First-principles data

In4IrSc5 (P4/mmm) | GGA-PBEsol | D(E) averaged from about 0.2 eV below to about 0.2 eV above EF 0.836 states/eV per atom
Cr2Re3 (P4/mmm) | GGA-PBEsol | D(E) averaged from about 0.2 eV below to about 0.2 eV above EF 1.147 states/eV per atom